According to rev-vdW-DF2, AgC<sub>12</sub> (space group P6/mmm) has a density of states N(E) averaged over approximately E<sub>F</sub> ± 0.4 eV of 0.078 states/eV per atom. At the r2SCAN level, MnFePtNi (space group P4mm) shows a density of states N(E) averaged over approximately E<sub>F</sub> ± 0.2 eV of 0.580 states/eV per atom, a mean Fermi speed of 4.608 10⁵ m/s, a spin polarization near the Fermi level of -50.10 % and a largest single-site spin moment (m<sub>max</sub>) of 3.837 μB.